Calculated properties

Within DFT-r2SCAN, a sheet of SnPt2S3Se3 (remark: doubtful) is found to have a CBM depth below vacuum of 4.6 eV. Within DFT-PBEsol, a (11-20) slab of Ga2NP (space group P3m1) (7.1 Å thick film) is found to have a CBM depth below vacuum of 4.3 eV. Within revPBE, a thin (10-10)-oriented layer of SiO2 (slab thickness of about 7 Å) is found to have a CBM depth below vacuum of 5.2 eV. A thin (110)-oriented layer of AlAs (ca. 14 Å thick, outermost arsenic exchanged for antimony) was studied in DFT-PBEsol, where its CBM depth below vacuum equals 4.5 eV. Within HSE06@PBE, a thin (11-20)-oriented layer of ordered Mg0.5Zn0.5Se (ca. 10 Å thick, outermost selenium exchanged for oxygen) is found to have a CBM depth below vacuum of 3.3 eV. Experimentally, CdTe (zinc blende, F-43m) has an electron affinity of 4.28 eV (300 K). Within PBEsol+D3(BJ), a (11-20) slab of wurtzite CdTe (space group P63mc) (4.7 Å thick film) is found to have a CBM depth below vacuum of 3.1 eV. Experimentally, SnS (Pnma) has an electron affinity of 3.65 eV (single crystal, 300 K, XPS and IPES). Within DFT-PBE, a (1 1 0) slab of α-SnS (space group Pnma) (3.8 Å thick film) is found to have a CBM depth below vacuum of 4.2 eV. Within DFT-PBE, a 2D sheet of GeTe is found to have a CBM depth below vacuum of 3.4 eV. A sheet of InSbSe2Te was studied in HSEsol (remark: doubtful), where its CBM depth below vacuum equals 4.6 eV. Within PBE+D3(BJ), a 2D sheet of BiSb3Se2Te4 (space group Cm) (1-layer slab) is found to have a CBM depth below vacuum of 4.3 eV. Measurements on Al2O3 (amorphous) find an electron affinity of 3 eV. Within DFT-PBE, a (0 0 1) slab of theta-Al2O3 (space group C2/m) (16.5 Å thick film) is found to have a CBM depth below vacuum of 3.7 eV. The (100) surface of rutile GeO2 (space group P42/mnm) (11.1 Å film) was studied in DFT (LDA), where its CBM depth below vacuum equals 6.5 eV. Within DFT-r2SCAN, a (1 0 0) slab of Hg2MgSTe2 (space group Imm2) (8.9 Å thick film) is found to have a CBM depth below vacuum of 4.6 eV. A sheet of Bi2SSeTe (space group R3m) (1 layer) was studied in PBE+D3(BJ) (remark: doubtful), where its CBM depth below vacuum equals 4.9 eV. Within DFT-PBEsol, a (0 1 0) slab of YScInN3 (space group Imm2) (9.5 Å thick film) is found to have a CBM depth below vacuum of 2.6 eV. The (11-20) surface of Mg4TeSe3 (space group R3m) (6.5 Å film) was studied in DFT-PBEsol, where its CBM depth below vacuum equals 3.2 eV. Within DFT-PBE, a 2D sheet of WMoSeS2Te (remark: doubtful) is found to have a CBM depth below vacuum of 4.5 eV. Within DFT-PBE, a (0 1 0) slab of scotlandite (PbSO3) (5.3 Å thick film) is found to have a CBM depth below vacuum of 2.7 eV. Within HSE06@PBE, a (10-10) slab of 2H-SiC (space group P63mc) (slab thickness 5.4 Å, H-passivated) is found to have a CBM depth below vacuum of 1.2 eV. Within DFT-HSE06, a (11-20) slab of ordered TlCl0.5Br0.5 (space group R-3m) (6.8 Å thick film) is found to have a CBM depth below vacuum of 3.1 eV. Within PBE+D3(BJ), a (1 0 0) slab of ordered CdS0.2Se0.8 (space group Imm2) (8.7 Å thick film) is found to have a CBM depth below vacuum of 4.1 eV. A (11-20) slab of MgCd3ZnTe5 (space group R3m) (4.5 Å thick film) was studied in DFT-PBEsol, where its CBM depth below vacuum equals 3.3 eV. Within DFT-r2SCAN, a (11-20) slab of Cd3Zn2S3Se2 (space group R3m) (6.1 Å thick film) is found to have a CBM depth below vacuum of 3.8 eV. Experiment gives TiO2 (rutile, P42/mnm) an electron affinity of 3.9 eV (approximate). Within r²SCAN+rVV10, the (100) surface of rutile TiO2 (space group P42/mnm) (6.9 Å film) is found to have a CBM depth below vacuum of 5.6 eV. A (1 1 0) slab of chalcopyrite CuAlTe2 (4.2 Å thick film) was studied in DFT-PBEsol, where its CBM depth below vacuum equals 3.7 eV. When Ga2O3 (C2/m) is measured, the electron affinity is 4 eV (approximate). Within DFT-PBE, a (10-11) slab of alpha-Ga2O3 (8.4 Å thick film) is found to have a CBM depth below vacuum of 5.6 eV. A (11-20) slab of ordered Ga0.5Al0.5N (space group P3m1) (7.9 Å thick film) was studied in PBEsol+D3(BJ), where its CBM depth below vacuum equals 3.7 eV. A 2D sheet of W2MoS6 (space group Cm) (2-layer) was studied in HSE06@PBE (remark: doubtful), where its CBM depth below vacuum equals 3.6 eV. Within DFT-HSE06, the (11-20) surface of Sn4GeSeTe4 (space group R3m) (8.7 Å film) is found to have a CBM depth below vacuum of 3.9 eV. A (11-20) slab of In3As2Sb (space group P3m1) (4.4 Å thick film) was studied in HSE03, where its CBM depth below vacuum equals 3.5 eV. Within PBE0@PBE, a thin (10-10)-oriented layer of ZnO (ca. 11 Å thick, outermost zinc exchanged for cadmium) is found to have a CBM depth below vacuum of 4.2 eV. Within DFT-PBE, a (1 1 0) slab of CaCrO4 (space group I41/amd) (10.4 Å thick film) (remark: doubtful) is found to have a CBM depth below vacuum of 5.3 eV.